Computed values

PBEsol+SOC predicts that CrMn2Si (110) in #123 (3.9-Å-thick slab) (remark: doubtful: the average over energy may be far from the value at the Fermi level itself, and can even change the other way) has a N(E) within ~0.2 eV of EF of 0.740 states/eV per atom.